DFT results

gaseous NbF2, name: niobium difluoride by PBE0-D3(BJ)//ωB97X-D3(BJ) (remark: not checked against measurements) => vertical ionization energy 8.29 eV, adiabatic ionization energy 8.12 eV, vertical electron affinity 0.80 eV, adiabatic electron affinity 0.82 eV, anion vertical detachment energy 0.88 eV
gaseous Mo(OH)2, name: dihydroxomolybdenum by CCSD(T)//ωB97X-D3(BJ) (remark: not checked against measurements) => vertical ionization energy 7.98 eV, adiabatic ionization energy 7.02 eV, vertical electron affinity 0.70 eV, adiabatic electron affinity 0.87 eV, anion vertical detachment energy 0.92 eV
gaseous MoMeCl4, name: tetrachloro(methyl)molybdenum by r2SCAN-D4//ωB97X-D3(BJ) (remark: not checked against measurements) => vertical ionization energy 8.52 eV, adiabatic ionization energy (the cation is rearranged) 8.22 eV, vertical electron affinity 2.96 eV, adiabatic electron affinity 3.46 eV, anion vertical detachment energy 3.53 eV
gaseous Sn(hmds), name: (bis(trimethylsilyl)amido)tin by ωB97M-V//ωB97X-D3(BJ) (remark: not checked against measurements) => vertical ionization energy 6.11 eV, adiabatic ionization energy 5.72 eV, vertical electron affinity 0.76 eV, adiabatic electron affinity 1.08 eV, anion vertical detachment energy 1.26 eV
gaseous MoF4(OH), name: tetrafluoro(hydroxo)molybdenum by CCSD(T)//ωB97X-D3(BJ) (remark: not checked against measurements; a large triples correction) => vertical ionization energy 10.03 eV
gaseous Ru(OAc), name: (acetato)ruthenium by ωB97M-V//ωB97X-D3(BJ) (remark: not checked against measurements) => vertical ionization energy 7.97 eV, adiabatic ionization energy 7.38 eV, adiabatic electron affinity 0.86 eV
gaseous HNEtMe, name: ethylmethylamine by B2GP-PLYP-D3(BJ)//ωB97X-D3(BJ) => vertical ionization energy 8.79 eV, adiabatic ionization energy 8.04 eV
gaseous Fe(C4H6), name: (butadiene)iron by r2SCAN-D4//ωB97X-D3(BJ) (remark: not checked against measurements) => vertical ionization energy 6.93 eV, adiabatic ionization energy 6.60 eV, vertical electron affinity 0.49 eV